First-principles data

Hf0.5Zr0.5O2 in the tetragonal P42/nmc phase, on a (001) polar-phase template at -2% epitaxial strain, in its own energetically favored orientation, one Hf16Zr16O64 quasirandom configuration by r2SCAN+rVV10 (remark: this method missed its lab check) → energy difference from the polar Pca2_1 film, E − E_film(Pca2_1) 46.1 meV per formula unit
Al-for-Se substitution in a freestanding 2H-phase WSe2 monolayer by dielectric-dependent range-separated hybrid r2SCAN (remark: such values missed their lab check) → E(+1/0) - E_VBM 0.22 eV, E_CBM - E(+1/0) 2.35 eV, defect level ε(+1/0) with respect to the vacuum level -5.54 eV, E(0/-1) - E_VBM 1.43 eV, E_CBM - E(0/-1) 1.15 eV, defect level ε(0/-1) with respect to the vacuum level -4.34 eV
gas-phase dissociative ionization e⁻ + ZrCl3(dmp) → ZrCl3⁺ + dmp + 2 e⁻, dmp: 3-dimethylaminopropyl by ωB97M-V//ωB97X-D3(BJ) (remark: not checked against measurements) → 0 K thermochemical threshold energy 11.66 eV
gaseous CaH, name: calcium monohydride by CCSD(T)//ωB97X-D3(BJ) (remark: not checked against measurements) → vertical ionization energy 5.68 eV, adiabatic IE 5.66 eV, vertical electron affinity EA_v 0.89 eV, adiabatic electron affinity EA_ad 0.94 eV, first VDE of the corresponding monoanion 0.95 eV
a single Co adatom on Ru(0001) under 1.5% of biaxial tension by transition-state theory on PBEsol with r2SCAN+rVV10's prefactor (remark: not checked against measurements) → k_hop per path along the easiest direction (T = 25 °C) 3.5e+06 s⁻¹, k_hop per path along the easiest direction (T = 100 °C) 5.5e+07 s⁻¹, k_hop per path along the easiest direction (T = 250 °C) 1.3e+09 s⁻¹, k_hop per path along the easiest direction (T = 400 °C) 7.2e+09 s⁻¹
gas-phase ion-pair formation e⁻ + TaO(OMe)3 → Ta(OMe)3⁺ + O⁻ + e⁻ by ωB97M-V//ωB97X-D3(BJ) (remark: not checked against measurements) → 0 K thermochemical threshold energy 12.09 eV
ilmenite-type silver bismuthate, cell and coordinates from the r²SCAN meta-GGA by DFT (PBEsol) → G/A (ballistic) across (0001) 0.0644 ×10¹⁵ S/m², G/A (ballistic) across (10-10) 0.0548 ×10¹⁵ S/m², G/A (ballistic) across (11-20) 0.0547 ×10¹⁵ S/m², G/A (ballistic) across (10-11) 0.0567 ×10¹⁵ S/m²
ZrCl4 on bare La2O3(0001) in its hexagonal polymorph, molecular adsorption, coverage 0.83 nm⁻² by RPBE-D3//r2SCAN+rVV10 (remark: not checked against measurements) → E_slab+ads − E_slab − E_ads,free -2.19 eV
gaseous RuBr, name: ruthenium monobromide by ωB97M-V//ωB97X-D3(BJ) → contribution of ruthenium 4d atomic orbitals to the molecular orbital that loses an electron on vertical ionization 88 %, contribution of bromine 4p atomic orbitals to the molecular orbital that loses an electron on vertical ionization 11 %, RMS radius of the orbital vacated by vertical ionization 1.3 Å
O⁻ production by DEA to gas-phase ReOCl3 with ReCl3 as the neutral fragment by PBE0-D3(BJ)//ωB97X-D3(BJ) (remark: not checked against measurements) → 0 K thermochemical threshold energy 4.80 eV
clean (100) surface of TiN, MoCl5 adsorbed on a full inhibitor layer of hexanethiol (bound by HexSH → C6H13S* + ½ H2; 5.6 per nm²), lateral cell area 1.78 nm², under 10 Pa of gas by transition-state theory on r2SCAN+rVV10 (remark: not checked against measurements; the adsorbed precursor is ionized, so this holds only at about one per cell; with estimated vibrations) → log10(θ) at adsorption-desorption equilibrium for the intact molecule, 400 °C, reactions ignored -7.5
gaseous [VF4]2 by PBE0-D3(BJ) (remark: a ground state's spin is unsure) → molecular dipole moment 0.03 D, energy of the highest occupied molecular orbital -9.18 eV, calculated HOMO/LUMO gap, ΔE_H-L 4.25 eV, ZPVE 54.4 kJ mol⁻¹, S° at T = 298 K 472 J/(mol K), strongest IR band position (harmonic) 825 cm⁻¹
gaseous GeMeI2, name: diiodo(methyl)germanium by CCSD(T)//ωB97X-D3(BJ) (remark: not checked against measurements; probably a little low, as the bonds to iodine come out too short) → vertical electron affinity EA_v 2.25 eV, first VDE of the corresponding monoanion 3.54 eV
amorphous oxide with a metal composition of In:Ga:Zn = 1:3:6, O atom (bonded to 1 Ga and 2 Zn; 2.96 Å from the defect) at an O vacancy holding one H (charge +1; as H on metal; the missing O was bonded to 1 Ga and 3 Zn; nearest metals Zn at 1.7 Å, Zn at 1.9 Å, Zn at 2.2 Å, Ga at 2.9 Å and Zn at 2.9 Å) by LAK on r2SCAN geometries (remark: such values missed their lab check; a learned potential made the glass) → ¹⁷O quadrupole coupling C_Q (eQV_zz/h) 5.15 MHz
borophosphosilicate glass with three B and two P to 14 Si (modelled as Si28B6P4O75), reaction B-O + H2 → B-H + H-O of one molecule with one B-O bond, at one 1.37 Å bond picked as typical, with the attacked B bonded to 3 O, and the leaving O to 1 B and 1 Si at an angle of 138° to the bond by r2SCAN+rVV10 (remark: barely checked against measurements; the glass is a bond-switching model; probably about 0.2 eV too low, to judge by coupled cluster on molecules) → barrier height ΔE‡ relative to the infinitely separated molecule and glass 2.16 eV, E_a (from the molecule's lowest state next to the bond) 2.26 eV
GaBr3(ads) on clean Cu(111), molecular adsorption, coverage 1.14 nm⁻² by r2SCAN+rVV10 (remark: this method missed its lab check; counts from the monomer, though the vapour can be largely dimers; at best metastable, as a reacted form is lower in r2SCAN+rVV10) → E_slab+ads − E_slab − E_ads,free -2.30 eV